Calculated properties

At the harmonic transition-state theory on rev-vdW-DF2 level, the reaction of Ru(OH)* with H* forming Ru* and H$_{2}$O* on Ru(10$\bar{1}$1) (remark: this method missed its lab check on barriers; the saddle is only one stage's, and another may be higher; DFT didn't follow the whole path) shows a log10 of the forward rate constant in site⁻¹ s⁻¹ at 200 °C and unit coverages of -2.2, a log10 of the forward rate constant in site⁻¹ s⁻¹ at 300 °C and unit coverages of 0.4, a log10 of the forward rate constant in site⁻¹ s⁻¹ at 400 °C and unit coverages of 2.2 and a common logarithm of the rate constant of the back reaction in s⁻¹ per site, at 300 °C and unit coverages of 10.1.
At the harmonic transition-state theory on r2SCAN+rVV10//rev-vdW-DF2 level, N(CH$_{3}$)$_{2}$(a) + N$_{2}$H$_{4}$(a) → HN(CH$_{3}$)$_{2}$(a) + NH$_{2}$NH(a) on a Mo(110) surface (remark: the same calculation in rev-vdW-DF2 missed its lab check on barriers) shows a log10 of the forward rate constant in site⁻¹ s⁻¹ at 200 °C and unit coverages of 7.0, a log10 of the forward rate constant in site⁻¹ s⁻¹ at 300 °C and unit coverages of 8.0, a log10 of the forward rate constant in site⁻¹ s⁻¹ at 400 °C and unit coverages of 8.7 and a common logarithm of the rate constant of the back reaction in s⁻¹ per site, at 300 °C and unit coverages of 3.9.
At the harmonic transition-state theory on optB88-vdW//rev-vdW-DF2 level, H$_{2}$* → 2 H* on O-precovered Rh(111) (9.9 O/nm²) (1.01 nm² cell) (remark: the same calculation in rev-vdW-DF2 missed its lab check on clean surfaces' barriers; the layer rearranges into a higher form than its reference, and a lower one may exist; the search may have missed a lower arrangement of the layer; getting through the layer probably has a higher barrier) shows a log₁₀ of the forward rate constant k$_{f}$ (s⁻¹) at 200 °C of 4.8, a log₁₀ of the forward rate constant k$_{f}$ (s⁻¹) at 300 °C of 5.8, a log₁₀ of the forward rate constant k$_{f}$ (s⁻¹) at 400 °C of 6.4, a common logarithm of the rate constant of the back reaction in s⁻¹ per site, at 300 °C and unit coverages of 10.0 and a base-10 logarithm of the reaction probability per incident gas molecule at 300 °C, if not blocked by the layer of -5.8.